Computed values

With HISS, we obtain for a (100) slab of CaMgSb₂ (calcium magnesium antimonide) [Pmmn] (6.5 Å film) a calculated band gap of 0.0 eV.